First-principles data

We ran r2SCAN+rVV10 on the etch step (*N)(*O)2SiF + HCl(g) → (*O)2SiClF···*NH (HCl adding across the Si-N back bond) on a-Si2N2O slab carrying 1.7 NH2, 3.4 OH and 3.4 NH per nm² of surface (at the Si that starts bonded to F at 1.59, O at 1.62, O at 1.62 and N at 1.70 Å, 1.18 nm² cell) (remark: a proton is already shared or passed in the adsorbed state; one patch of a glass that a learned potential made; one site of one small amorphous model; the surface is metastable, as it has a lower form) and found that its change in zero-point energy upon adsorption, before reaction is 0.13 eV.
We ran r2SCAN+rVV10 on the reaction Ga(CH3)3(g) + NH2* → NH(Ga(CH3)2)* + CH4(g) (exchange with a surface group; the two bonds swap partners) at a surface Ga atom on otherwise clean GaN(10-10) (a neighbouring N bears H, 1.32 nm² cell) and found that its change in zero-point energy on adsorption, before reaction is 0.09 eV and its ΔE_ZPE of the overall reaction, from separated reactants to separated products is -0.01 eV.